Calculated properties

3C-SiC [F-43m], Ga on Si's site | r²SCAN, against HSE06's band edges | acceptor level above the VBM: 0.27 eV | deepest defect level measured from the nearest band edge: 0.27 eV
PbMg15Te8S8 [C2, monoclinic] | HSEsol | total magnetic moment per atom: 0.00 μ_B/atom
RhHf7(P2O7)8 [P1, triclinic] | r²SCAN0 | heat of formation: -2.83 eV atom⁻¹
Y3Al3Cr2O12 [Ia-3d, cubic], (110) surface | r2SCAN meta-GGA | surface energy γ: 2.39 J m-2
TaSi [Immm], (121) surface | r2SCAN meta-GGA | workfunction: 4.23 eV
Y2NbCo2 [Immm, orthorhombic], v_Y^0 center, Y-rich | r2SCAN meta-GGA | ΔEf: 3.26 eV
Fe5Pt [Cmmm, orthorhombic], (041) surface | r2SCAN meta-GGA | workfunction: 4.13 eV
Cu4ZnAl5 [P-3m1, trigonal] | r2SCAN meta-GGA | total magnetic moment per atom: 0.00 μ_B/atom
Mn4Fe2Ga3 [P-3m1, trigonal], (0001) surface | RPBE | H adsorption energy (RPBE): -0.28 eV | N adsorption energy (RPBE): -0.54 eV | RPBE adsorption energy difference E_ads(H) − E_ads(N): 0.26 eV
Fe3Al2Ge [P-3m1, trigonal] | r2SCAN meta-GGA | incompressibility: 115 GPa
ordered K0.5Na1.5Al2Te3 [C2/m, monoclinic], (10-1) surface | r²SCAN+rVV10 | ionization potential (IP): 4.50 eV
ZrNb7Ga24 [P4/mmm, tetragonal], (100) surface | r2SCAN meta-GGA | surface energy γ: 1.60 J m-2
Ni6SnTe2 [I4mm] | r2SCAN meta-GGA (remark: the magnetic order is undecided) | maximum on-site magnetic moment: 0.15 μ_B | magnetization: 0.02 T | absolute DOS spin polarization at EF: 11 % | energetic preference for ferromagnetism over the lowest-lying alternative ordering: 0.0 meV per magnetic atom
HgBeTe2 [I-42d, tetragonal] | HSE06+D3 | calculated E_gap: 1.89 eV
V4Zn5 [I4/mmm, tetragonal] | r2SCAN meta-GGA | equilibrium crystal shape (ECS) elongation: 1.08 | degree of flatness of the equilibrium particle shape: 1 | surface area fraction of the dominant form on the equilibrium crystal shape: 30 % | surface energy weighted by Wulff facet area fractions: 1.80 J m-2 | formation energy E_f of 5 nm NPs: 0.110 eV atom⁻¹ | particle sphericity from the Wulff construction: 0.95
Sm2Hf2O7 [Fd-3m] | HSE06 hybrid DFT (remark: 4f levels left out) | calculated E_gap: 5.24 eV